Task: estimate the AM05 result for Fe4Se3Te [Pmm2] (+2% biaxial strain in the (001) plane) (remark: doubtful: it includes the strain energy of another functional's geometry).
Answer: E_strain 3.534 meV per atom

Task: estimate the GGA-PBEsol result for monoclinic Ti₇C₂N₅ [#12] (C2/m order with 48% unlike pairs).
Answer: calculated E_gap 0.00 eV